Calculations on Ti4CN (P21/c) with r²SCAN+rVV10 yield a density ρ of 4.77 g/cm3, a formation energy with respect to competing phases of 1 meV per atom, a cohesive energy per atom of 6.50 eV atom⁻¹ and a density of states at the Fermi energy of 0.52 per eV per atom.

With r²SCAN, we obtain for orthorhombic Sc2Mo3O12 a density ρ of 3.06 g/cm3, a formation energy with respect to competing phases of -67 meV per atom and a cohesive energy per atom of 6.14 eV atom⁻¹.

Calculations on Gd6MnPo2 (P-62m) with r²SCAN yield a density ρ of 8.70 g/cm3, a formation energy with respect to competing phases of -25 meV per atom, a cohesive energy per atom of 4.12 eV atom⁻¹ and a density of states at the Fermi energy of 0.75 per eV per atom.

With r²SCAN+rVV10, we obtain for ScInTe3 (Cmc2_1) a density ρ of 5.46 g/cm3, a formation energy with respect to competing phases of 18 meV per atom and a cohesive energy per atom of 3.79 eV atom⁻¹.

Calculations on InAsTe3 (P2_1/m) with r²SCAN+rVV10 yield a density ρ of 6.32 g/cm3, a formation energy with respect to competing phases of 25 meV per atom and a cohesive energy per atom of 2.84 eV atom⁻¹.

Calculations on YZrPt6 (P4/mmm) with r²SCAN yield a density ρ of 16.78 g/cm3, a formation energy with respect to competing phases of -5 meV per atom, a cohesive energy per atom of 6.58 eV atom⁻¹ and a density of states at the Fermi energy of 0.40 per eV per atom.

With r²SCAN, we obtain for GaRuO4 (Cmmm) a density ρ of 6.22 g/cm3, a formation energy with respect to competing phases of 21 meV per atom, a cohesive energy per atom of 4.84 eV atom⁻¹ and a density of states at the Fermi energy of 0.11 per eV per atom.

With r²SCAN+rVV10, we obtain for TaVW (Imma) a density ρ of 14.42 g/cm3, a formation energy with respect to competing phases of 15 meV per atom, a cohesive energy per atom of 7.36 eV atom⁻¹ and a density of states at the Fermi energy of 0.44 per eV per atom.

With r²SCAN, we obtain for Nd2Zn2Ga3 (Cmcm) a density ρ of 7.19 g/cm3, a formation energy with respect to competing phases of 17 meV per atom and a density of states at the Fermi energy of 0.31 per eV per atom.

With GGA-PBEsol, we obtain for InTa3N4 (Pm-3m) a density ρ of 13.40 g/cm3, a formation energy with respect to competing phases of 616 meV per atom and a density of states at the Fermi energy of 0.53 per eV per atom.

Calculations on Zr12Tl3Sn (Im-3m) with r²SCAN yield a density ρ of 8.49 g/cm3, a formation energy with respect to competing phases of 17 meV per atom, a cohesive energy per atom of 5.08 eV atom⁻¹ and a density of states at the Fermi energy of 0.64 per eV per atom.

Calculations on Sc2CuSe (Pnma) with r²SCAN yield a density ρ of 5.02 g/cm3, a formation energy with respect to competing phases of 54 meV per atom, a cohesive energy per atom of 4.62 eV atom⁻¹ and a density of states at the Fermi energy of 0.69 per eV per atom.